Calculated properties

* monoclinic HfO2, carbon at the oxygen position paired with tungsten at the hafnium position, charge -1, spin 1/2, on the O site with 4 Hf at a mean 2.20 Å, about C1 symmetry, nucleus: O with 1 W at 2.14 Å and 3 Hf at 2.15 to 2.29 Å, 2.14 Å from the atom with the most spin: r2SCAN on HSE06 geometries ¹⁷O NQCC -1.57 MHz, local spin population from Voronoi analysis 0.030 electrons